BaPb2S3 in Imm2
functional: r²SCAN+rVV10
density: 6.24 g/cc
cohesive energy of the solid: 4.19 eV/atom

MgZn5O6 in P3m1
functional: r2SCAN meta-GGA
net magnetic moment μ: 0.00 Bohr magnetons per atom

Ga$_{2}$BeTe$_{4}$ in I$\bar{4}$
functional: r²SCAN, of the electrons alone, at long wavelengths
linear birefringence: 0.014
optical index n: 2.996

RhNiThH in P$\bar{6}$m2
functional: r2SCAN meta-GGA
remark: the magnetic order is undecided
net magnetic moment μ: 0.00 Bohr magnetons per atom

RhCuGaAl in Cmme
functional: phonons alone in PBEsol, at 300 K
electron mean free path at 300 K: 49.3 nm

Tl$_{3}$SCl in Pnma
functional: r²SCAN+rVV10
formation energy from the elements: -0.64 eV/atom

pyrochlore Ta$_{2}$Pb$_{2}$O$_{7}$ in Fd$\bar{3}$m
functional: HSE06 hybrid DFT
net magnetic moment μ: 0.00 Bohr magnetons per atom

Cu$_{4}$Th$_{2}$Sr$_{2}$Si in P$\bar{3}$m1
functional: r2SCAN meta-GGA
mean atomic volume: 26.4 Å³ per atom